[PET-OMat-S (machine-learned potential)] tetragonal Ni2BaAs2 (I4/mmm, tetragonal), (100) facet, film 8.3 angstroms in thickness: γ_surf = 0.5 J m-2